Computed values

Q: What does r²SCAN give for HfSe in #194?
A: The formation energy from the elements is -1.20 eV per atom.

Q: What does r²SCAN give for TiRuPtCu in #47?
A: The formation energy from the elements is -0.53 eV per atom.

Task: estimate the r²SCAN result for La2GaAl2Ge in P-6m2.
Answer: formation energy from the elements -0.75 eV per atom

Q: What does r²SCAN give for Mo$_{3}$MnAl$_{2}$C$_{2}$ in #156?
A: The formation energy from the elements is -0.17 eV per atom.

Q: What does r2SCAN+rVV10 give for NaLa6OsI12 in R-3?
A: The formation energy from the elements is -1.55 eV per atom.

Task: estimate the r²SCAN result for KCd$_{13}$ in #226.
Answer: formation energy from the elements -0.09 eV per atom

Q: What does r²SCAN give for BaIr2Sn2 in P4/nmm?
A: The formation energy from the elements is -0.48 eV per atom.

Q: What does r²SCAN give for CuZnO(AsO$_{4}$) in #58?
A: The formation energy from the elements is -1.18 eV per atom.